Simulation summary

gaseous ZrF4(py)⁻ (doublet, anion of: tetrafluoro(pyridine)zirconium) was studied in ωB97X-D3(BJ), where its shortest Zr–F bond length (central atom to ligand) equals 1.950 Å, its max. central atom-ligand distance d(Zr-F) equals 1.982 Å, its Zr–N separation equals 2.177 Å, its smallest F–Zr–F bond angle equals 92 degrees, its widest F–Zr–F angle equals 173 degrees and its smallest angle between Zr–F and Zr–N bonds at the same Zr atom equals 86 degrees.
gaseous ZrF4(CO) was studied in PBE0-D3(BJ), where its min. d(Zr-F) (central atom–ligand) equals 1.892 Å, its maximum Zr-F distance between the central atom and its ligands equals 1.903 Å, its Zr-L bond length (L bound through C) equals 2.732 Å, its intrinsic atomic orbital charge on the central Zr equals 1.90 e and its atoms-in-molecules (AIM) charge of the central Zr atom equals 2.78 e.